Computed values

We ran PET-OMAD-S (machine-learned potential) on PbGeSeTe (space group R3m, no. 160) and found that its isotropic shear modulus μ (Hill approximation) is 22.72 GPa, its Young's modulus E in the Hill approximation is 57.44 GPa, its c11 is 75.66 GPa, its c12 is 23.51 GPa, its c13 is 28.15 GPa and its c33 is 56.14 GPa.
When PbCl2 (space group Fm-3m, no. 225) is calculated with DFT (PBE), the isotropic shear modulus μ (Hill approximation) is 11.14 GPa, the Young's modulus E in the Hill approximation is 30.40 GPa, the c11 is 66.46 GPa, the c12 is 22.85 GPa and the c44 is 6.85 GPa. Experimentally, PbCl2 (orthorhombic, Pnma) has a shear modulus of 10.24 GPa (single crystal, 298 K, isotropic Hill average from single-crystal elastic constants, Brillouin scattering).
We ran DFT (PBEsol) on ScInN2 (space group P4/mmm, no. 123) and found that its isotropic shear modulus μ (Hill approximation) is 120.8 GPa, its Young's modulus E in the Hill approximation is 300.2 GPa, its highest zone-center phonon frequency of the computed cell is 509.6 cm^-1, its alloy formation enthalpy from the Fm-3m parent compounds ScN and InN is 76.09 meV/atom, its νH is 0.243 and its polycrystalline longitudinal sound velocity is 7.378 km s⁻¹.
When ScAlN2 (space group P-4m2, no. 115) (biaxial ε∥ = -1.6%, (001) plane) is calculated with DFT (PBEsol), the isotropic shear modulus μ (Hill approximation) is 53.13 GPa, the Young's modulus E in the Hill approximation is 144.9 GPa, the c11 is 315.2 GPa, the c12 is 61.44 GPa and the c13 is 146.1 GPa.